Compound  System  Theory  Remark  Sr segregation energy relative to the central layer of the film, negative for favorable segregation [eV per Sr]
unsupported 6-cation-layer slab model of the rutile (P42/mnm) TiO₂ (110) surface  bare 2×1 supercell of 38 Å² with 1 Sr substituting for Ti and 1 O vacancy, dopants in cation layer 2 from the surface  r²SCAN on r²SCAN+rVV10 geometries  the same calculation in r2SCAN+rVV10 missed its lab check  -0.342
substrate-free Hf₀.₅Zr₀.₅O₂ film 6 cation layers thick, cut parallel to the (001) plane of the antipolar Pbca crystal  Miller indices w.r.t. a = 10.0, b = 5.2, c = 5.1 Å, alternating Hf/Zr planes, clean, 1 V_O and 1 Sr_Hf per 53 Å², dopants in the outermost cation plane  PBEsol on r²SCAN+rVV10 geometries  the same calculation in r2SCAN+rVV10 missed its lab check; the doped film is only metastable with the dopants in the middle; includes a rearrangement of a face with the dopants in the middle  -1.960
a free-standing (100) film of 7 cation layers cut from rock salt (Fm-3m) MgO  3×3 cell, bare, doped with 1 Sr for Mg per 79 Å² cell, dopants in the second cation layer  r²SCAN+rVV10  this method missed its lab check  -0.143